Calculated properties

a-Dy0.8Zr0.2O1.6/GaN was studied in dielectric-dependent PBE0 (remark: a learned potential made the glass; 4f levels left out), where its calculated insulator gap equals 5.864 eV.
Within r²SCAN+rVV10, Nb(110)/fluorite-structured CaF2(111) (remark: this method failed a lab check: a work of adhesion's change between two substrates) is found to have a work of separation of 0.58 J/m², a work of adhesion (at most twice the metal's surface energy) of 0.58 J/m² and a contact angle of 140 degrees.
ZrIr3 on GaSb(110) was studied in r2SCAN, where its interface energy equals 0.58 J/m².
Within dielectric-dependent PBE0, a-P0.6Si0.4O2.3/GaN (remark: a learned potential made the glass) is found to have a calculated insulator gap of 9.516 eV.
Within r²SCAN+rVV10, Ba(110)/Mo-ended A15-structured Mo3Si(001) is found to have a work of separation of 1.86 J/m², a work of adhesion (at most twice the metal's surface energy) of 0.80 J/m², a contact angle of 0 degrees and a spacing of 2.12 Å.
Within r2SCAN, largely disordered Hf3La on amorphous HfO2 with 4.5 O/nm² between them (remark: a learned potential made the glass; this method failed its lab check) is found to have an effective work function of 3.309 eV.
Within r²SCAN with hybrid band edges, a-In0.8Y0.2O1.5/GaN (remark: a learned potential made the glass; this method failed a lab check: barrier for electrons) is found to have an electron barrier of -1.421 eV.
Within r2SCAN, a-Y0.7Si0.3O1.41N0.16/GaN (remark: a learned potential made the glass) is found to have an insulator density of 4.340 g/cm³ and an insulator's optical permittivity of 3.483.
Within HSE06, Al in place of Ga at the interface of Pt(311) on GaN(10-10) (2.02×10¹⁴ per cm²) (remark: an idealized interface; the same calculation in r2SCAN failed its lab check on Si and Ge) is found to have a segregation energy (from the interior of GaN) of -0.08 eV and a shift of the electron barrier (doped less clean) of 0.02 eV.
Within r²SCAN+rVV10, P4/nmm ThOTe(001) on P-4m2 Ga2AsP(100) [zincblende (110)] is found to have a work of separation of 0.23 J/m², a shortest distance across of 3.56 Å and an interface dipole of -0.09 eV.
the PtSe2(0001) (P-3m1)/AgScO2(01-12) (R-3m) interface was studied in r²SCAN+rVV10 (remark: this method failed a lab check: work of separation), where its work of separation equals 0.52 J/m².
Within r²SCAN+rVV10, GeS monolayer on a ZrC(100) electrode (remark: the sheet didn't stay whole) is found to have a unrelaxed work of separation of 0.921 J/m², a spacing of 2.792 Å, a work function of the contact of 3.990 eV and a change of vacuum level on adding the sheet of 0.512 eV.
Within r²SCAN+rVV10 with HSE06 band edges, BeS(110) (F-43m) on HfS3(001) (P21/m) is found to have a valence offset (film less substrate) of -0.14 eV and a conduction offset (film less substrate) of 2.00 eV.
Within r²SCAN+rVV10, the HfIr3(110) (Pm-3m)/ZnGeAs2(110) (I-42d) interface (remark: this method failed a lab check: work of separation) is found to have a work of separation of 3.56 J/m².
the Sr0.5Pb0.5ZrO3/La0.5Bi0.5Sc0.25Lu0.75O3 interface on PbHfO3(001) was studied in a dielectric-dependent hybrid with spin–orbit coupling, where its hole barrier from the first layer into the second equals 0.179 eV, its calculated first layer's gap equals 4.290 eV and its calculated second layer's gap equals 3.947 eV.
crystalline Nb on amorphous ZrO2 was studied in r²SCAN with HSE06 band edges (remark: a learned potential made the glass; doubtful), where its hole barrier equals 4.106 eV.
P63/mmc NiSb(0001) on Fm-3m CeO2(111) was studied in r²SCAN+rVV10, where its shortest distance across equals 1.82 Å and its interface dipole equals 0.07 eV.
Within r2SCAN, Sb-for-Si substitution at the abrupt interface of SiO2 with (110)-oriented Si (incorporated dose: 0.8x10^14 at/cm2) (remark: a nearly equal site gives another shift; includes band bending; an idealized interface; this method failed its lab check) is found to have a potential step from the dopant (rise of SiO2's bands against Si's) of -0.52 eV.
Within r²SCAN+rVV10, P4/mmm FePd(100) on R-3m Sb(0001) is found to have a work of separation of 1.98 J/m², a shortest distance across of 2.65 Å and a contact potential of -0.07 eV.
Within r²SCAN+rVV10 with HSE06 band edges, I-42d CuGaS2(101) on I-42d ZnSnSb2(101) is found to have a valence offset (film less substrate) of -1.41 eV and a conduction offset (film less substrate) of 0.41 eV.
Within r²SCAN+rVV10 with HSE06 band edges, NbO2(101) (I41/a) on Si(111) (Fd-3m) is found to have a valence offset (film less substrate) of -0.57 eV and a conduction offset (film less substrate) of -0.17 eV.
Within r²SCAN+rVV10, Pt3Sn(111)/C(110) (diamond type) (remark: this method failed its lab check) is found to have a work of separation of 3.14 J/m², a work of adhesion (at most twice the metal's surface energy) of 3.14 J/m² and a contact angle of 33 degrees.
the CaO2(001) (I4/mmm)/SiGe(110) (F-43m) interface was studied in r²SCAN+rVV10, where its work of separation equals 4.16 J/m², its shortest distance across equals 1.59 Å and its interface dipole equals -0.99 eV.
the Dy(10-10) (P63/mmc)/KAlF4(001) (P4/mbm) interface was studied in r²SCAN+rVV10 with HSE06 band edges (remark: this method failed a lab check: a barrier's change between two metals on one substrate; 4f levels left out), where its electron barrier equals 1.93 eV and its hole barrier equals 7.77 eV.
Within r²SCAN with HSE06 band edges, a crystalline Zr3Pb gate electrode on a-ZrO2 (remark: a learned potential made the glass; doubtful) is found to have a hole barrier of 4.172 eV.
Within r²SCAN+rVV10, the InN(10-10) (P63mc)/Ge(111) (Fd-3m) interface is found to have a work of separation of 2.08 J/m², a shortest distance across of 1.95 Å and an interface dipole of -0.35 eV.
Al3Sc(111)/BN(0001) (layered boron nitride type) was studied in r²SCAN+rVV10 with HSE06 band edges, where its electron barrier equals 3.05 eV.
Within r²SCAN+rVV10 with HSE06 band edges, Fd-3m C(110) on F-43m LiZnN(110) is found to have a valence offset (film less substrate) of 1.00 eV and a conduction offset (film less substrate) of 4.41 eV.
I-42m V3S(110) on I-42d AgInS2(110) was studied in r²SCAN+rVV10 with HSE06 band edges (remark: this method failed a lab check: a barrier's change between two metals on one substrate), where its electron barrier equals 0.10 eV and its hole barrier equals 1.36 eV.
AuGa/GaN(0001) was studied in r²SCAN with HSE06 band edges (remark: this method failed its lab check), where its electron barrier equals 1.14 eV and its hole barrier equals 2.01 eV.
the CuAl2(110) (I4/mcm)/CdGeAs2(110) (I-42d) interface was studied in r²SCAN+rVV10 (remark: this method failed a lab check: work of separation), where its work of separation equals 1.15 J/m².
Within r²SCAN with HSE06 band edges, Cr3Si on amorphous ZrO2 (remark: a learned potential made the glass; doubtful) is found to have a hole barrier of 3.81 eV.